r²SCAN+rVV10 gives a free-standing (011) slab of polar orthorhombic (Pca21) Hf0.5Zr0.5O2 with 8 cation layers (polar axis c, Hf and Zr in alternate planes, 1×2 cell, with 1 × (F⁻ added on the positive face and O replaced by F on the negative face) per 75 Å² cell) (remark: not checked against measurements) an ECoN in cation layer 7 (numbered from the positive face of the polarization) of 6.4 and an ECoN in cation layer 8 (numbered from the positive face of the polarization) of 5.2. r²SCAN+rVV10 gives a free-standing (101) film of 8 cation layers cut from polar orthorhombic (Pca21) ZrO2 (polar axis c, with 1 × (O²⁻ added on the positive face and O²⁻ taken off on the negative face) per 37 Å² cell) (remark: not checked against measurements) an ECoN in cation layer 7 (numbered from the positive face of the polarization) of 6.2 and an ECoN in cation layer 8 (numbered from the positive face of the polarization) of 4.5. r²SCAN+rVV10 gives a free-standing (011) film of 8 cation layers cut from polar orthorhombic (Pca21) HfO2 (polar axis c, at +1.5% biaxial strain, bare) (remark: not checked against measurements; it may have no barrier to the lower form; only metastable) an ECoN in cation layer 7 (numbered from the positive face of the polarization) of 5.9 and an ECoN in cation layer 8 (numbered from the positive face of the polarization) of 5.2. r²SCAN+rVV10 gives the 16-cation-layer free-standing (110) slab of NaCl-type GaN (Fm-3m) (bare) (remark: not checked against measurements) an effective coordination number (ECN) in cation layer 7 from the surface, top and bottom averaged of 6.0 and an effective coordination number (ECN) in cation layer 8 from the surface, top and bottom averaged of 6.0. r²SCAN+rVV10 predicts that a freestanding anatase (I41/amd) TiO2 (110) slab with 18 cation layers (bare) (remark: not checked against measurements) has an effective coordination number (ECN) in cation layer 7 from the surface, top and bottom averaged of 6.0, an effective coordination number (ECN) in cation layer 8 from the surface, top and bottom averaged of 6.0 and an effective coordination number (ECN) in cation layer 9 from the surface, top and bottom averaged of 6.0. r²SCAN+rVV10 gives a free-standing (0001) film of 7 cation layers cut from wurtzite (P63mc) ZnO (bare) (remark: not checked against measurements) an ECoN in cation layer 7 (numbered from the positive face of the polarization) of 3.7. r²SCAN+rVV10 predicts that an unsupported 8-cation-layer slab model of the (110) surface of cubic fluorite CeO2 (Fm-3m) (with 1 H2O taken up on each face per 42 Å² cell) (remark: not checked against measurements; sensitive to the arrangement of H) has an effective coordination number (ECN) in cation layer 7, counting from the face with higher E_vac of 7.8 and an effective coordination number (ECN) in cation layer 8, counting from the face with higher E_vac of 6.0. r²SCAN+rVV10 gives a free-standing (210) film of 16 cation layers cut from rock salt (Fm-3m) MgO (2×1 cell, with 2 HF taken up on each face per 39 Å² cell) (remark: not checked against measurements) an effective coordination number (ECN) in cation layer 7 from the surface, top and bottom averaged of 6.0 and an effective coordination number (ECN) in cation layer 8 from the surface, top and bottom averaged of 6.0. r²SCAN+rVV10 gives a freestanding (001)-oriented rutile GeO2 (P42/mnm) film 13 cation layers thick (bare) (remark: not checked against measurements) an effective coordination number (ECN) in cation layer 7 from the surface, top and bottom averaged of 6.0. r²SCAN+rVV10 predicts that an unsupported (10-10) slab of corundum-type α-Al2O3 (space group R-3c) containing 12 cation layers (indexed on a 4.8 × 4.8 × 13.0 Å cell, with 2 × (O replaced by 2 F) on each face per 62 Å² cell) (remark: not checked against measurements) has an effective coordination number (ECN) in cation layer 7, counting from the face with higher E_vac of 5.8, an effective coordination number (ECN) in cation layer 8, counting from the face with higher E_vac of 5.8, an effective coordination number (ECN) in cation layer 9, counting from the face with higher E_vac of 5.8, an effective coordination number (ECN) in cation layer 10, counting from the face with higher E_vac of 5.6, an effective coordination number (ECN) in cation layer 11, counting from the face with higher E_vac of 5.4 and an effective coordination number (ECN) in cation layer 12, counting from the face with higher E_vac of 4.6.